Calculated properties

When GaC₃NH₁₂ (R3m, #160) is calculated with r2SCAN+rVV10, the theoretical direct band gap is 6.13 eV. We ran r2SCAN on RbInH₄ (I4₁/a, #88) and found that its m_n* parallel to the (001) plane is 0.46 mₑ and its electron effective mass along c is 0.59 mₑ.